First-principles data

compound, system, method, remark, result
"bare Si(100), with buckled dimers (p(2×2))", "band of the rock of CH3 bonded to C (mixed with the C-C stretch of CH3 bonded to C; rock of CH3 bonded to N; the 4th highest in wavenumber of 4 such; 2 modes per cell) at the reacting site after the step Hf(NEtMe)4 → Hf(NEtMe)3* + NEtMe*, 1.2 nm² cell", r²SCAN+rVV10, the product may have lower forms, lowest harmonic frequency in the band 896 1/cm; ω_harm (highest mode of the band) 909 1/cm
"OH/H-terminated Ge(100)-(2×1) (one of each per dimer, all OH on the same side of the dimer row)", "band of the O-H stretch of OH bonded to Ge (3 modes per cell) at the reacting site before the step O-H* + MoO2Cl2 → O-MoO2Cl* + HCl, 1.3 nm² cell", r²SCAN+rVV10, -, lowest harmonic frequency in the band 3752 1/cm; ω_harm (highest mode of the band) 3762 1/cm
amorphous SiO2 with 4.1 Si-CH3 per nm², "band of the rock of CH3 bonded to Si (mixed with the motion of the slab's own bonds; the higher in wavenumber of 2 such; 11 modes per cell), 1.5 nm² cell", r²SCAN+rVV10, "such values missed their lab check in r2SCAN+rVV10; one small patch, and a learned potential made the glass; less sure, as it couples to atoms that were held", lowest harmonic frequency in the band 794 1/cm; ω_harm (highest mode of the band) 867 1/cm; harmonic infrared absorption frequency for surface-normal polarisation 839 1/cm; harmonic vibrational frequency (E ∥ surface) 813 1/cm
F-covered amorphous Al₂O₃ (7.2 F nm⁻²), "band of the Al-F stretch of F bonded to Al (the lower in wavenumber of 2 such; 2 modes per cell), 1.1 nm² cell", r²SCAN+rVV10, "such values missed their lab check in r2SCAN+rVV10; one small patch, and a learned potential made the glass", lowest harmonic frequency in the band 842 1/cm; ω_harm (highest mode of the band) 867 1/cm
hydroxylated m-HfO₂(1̄11) with 2.3 terminal and 2.3 bridging OH groups per nm², "band of the rock of CH3 bonded to Si (mixed with the antisymmetric Si-C stretch of CH3 bonded to Si; the 2nd highest in wavenumber of 3 such; 2 modes per cell) at the reacting site after the step O-H* + SiMe3(NMe2) → O-SiMe3* + HNMe2, 1.3 nm² cell", r²SCAN+rVV10, such values missed their lab check in r2SCAN+rVV10; the product may have lower forms, lowest harmonic frequency in the band 745 1/cm; ω_harm (highest mode of the band) 754 1/cm
β-Si₃N₄(0001) with 6.0 NH₂/nm² and 6.0 NH/nm², "band of the symmetric N-H stretch of hydrogen-bonded NH2 bonded to Si (the higher in wavenumber of 2 such; 2 modes per cell) at the reacting site after the step N-MoF5* + NH3 → N-MoF4(NH2)* + HF (earlier: MoF6 binds at N-H and loses F as HF; one surface proton had also moved), 1.5 nm² cell", r²SCAN+rVV10, such values missed their lab check in r2SCAN+rVV10; the product may have lower forms, lowest harmonic frequency in the band 3510 1/cm; ω_harm (highest mode of the band) 3538 1/cm; harmonic infrared absorption frequency for surface-normal polarisation 3531 1/cm; harmonic vibrational frequency (E ∥ surface) 3524 1/cm
GaN(101̄0) with all Ga on-top sites singly occupied by OH and all N on-top sites by H, "band of the N-H stretch of weakly hydrogen-bonded NH bonded to three Ga (6 modes per cell), 1.0 nm² cell", r²SCAN+rVV10, -, lowest harmonic frequency in the band 3343 1/cm; ω_harm (highest mode of the band) 3347 1/cm
AlN(0001) with 0.75 ML NH₂ and 0.25 ML NH₃ on the top-layer Al atoms, "band of the N-H stretch of hydrogen-bonded NH3 bonded to Al (the lower in wavenumber of 2 such; 3 modes per cell), 1.0 nm² cell", r²SCAN+rVV10, the slab has an unscreened polarization field, lowest harmonic frequency in the band 2946 1/cm; ω_harm (highest mode of the band) 2951 1/cm
(0001) face of 4H-SiC with each surface silicon capped by a single OH group, "band of the torsion of OH bonded to Si (mixed with the motion of the slab's own bonds; 7 modes per cell), 1.0 nm² cell", r²SCAN+rVV10, "an idealized termination; less sure, as it couples to atoms that were held", lowest harmonic frequency in the band 456 1/cm; ω_harm (highest mode of the band) 509 1/cm
bare Ru(0001), "band of the rock of CH3 bonded to C (2 modes per cell) at the reacting site before the step Et* + H* → C2H6 (earlier: C2H6 dissociates at a bond to H), 1.0 nm² cell", r²SCAN+rVV10, such values missed their lab check in r2SCAN+rVV10, lowest harmonic frequency in the band 988 1/cm; ω_harm (highest mode of the band) 1011 1/cm